Simulation summary

Formula, System, Theory, Remark, Result
clean RuAl(110) surface, "surface Al atom (bonded to 6 Ru and 4 Al, and to Cl of the adsorbate; 0.1 Å below the adsorbate-free surface's top heavy atom) beside reacted TaCl5 (split into Cl4Ta (on Al and Ru) and Cl (on Al and Ru)), coverage 1.00 per nm²", PBEsol ΔSCF on r2SCAN+rVV10 geometries, "its lab check passed, but had no case like this; its calibration, in a metal, may not carry over; other products may be lower", Al 2p3/2 XPS peak position on a Fermi-referenced binding-energy scale calibrated with one measured line 72.40 eV
a-Al2O3 with OH coverage of 7.2 nm⁻², "surface Al atom (bonded to 5 O; 1.9 Å below the adsorbate-free surface's top heavy atom) beside intact adsorbed CF2, coverage 0.90 per nm²", PBEsol ΔSCF on r2SCAN+rVV10 geometries, "its lab check passed, but had no case like this; one small patch, and a learned potential made the glass; the surface is metastable, as it has a lower form; its calibration, in a metal, may not carry over; at best metastable, as a reacted form is lower; a bond of the surface opens", "Al 2p3/2 core ionization energy (relative to the vacuum level of the surface with no adsorbate, calibrated using one experimental peak) 79.44 eV"
clean AlN(10-10) surface, -, PBEsol ΔSCF on r2SCAN+rVV10 geometries, "its lab check passed, but had no case like this; its calibration, in a metal, may not carry over", "Al 2p3/2 core-level binding energy of an interior atom about 4 Å below the surface (relative to vacuum, calibrated against one experimental peak) 77.48 eV"
clean NiAl(110) surface, "surface Al atom (bonded to 6 Ni and 2 Al, and to 2 O of the adsorbate; 0.3 Å above the adsorbate-free surface's top heavy atom) beside reacted O3 (split into 3 × O (on Al and Ni)), coverage 1.08 per nm²", r2SCAN ΔSCF on r2SCAN+rVV10 geometries, "its lab check passed, but had no case like this; its calibration, in a metal, may not carry over; other products may be lower", Al 2p3/2 XPS peak position on a Fermi-referenced binding-energy scale calibrated with one measured line 73.06 eV
α-cristobalite SiO2(101) with 4.9 Q³ silanols/nm², "Al atom (in C4H10Al; bonded to 2 C, and to 2 O of the surface) of the adsorbed product of the step O-H* + AlEt3 → O-AlEt2* + C2H6, coverage 0.61 per nm²", PBEsol ΔSCF on r2SCAN+rVV10 geometries, "its lab check passed, but had no case like this; its calibration, in a metal, may not carry over; the product may have lower forms", "Al 2p3/2 core ionization energy (relative to the vacuum level of the surface with no adsorbate, calibrated using one experimental peak) 78.53 eV"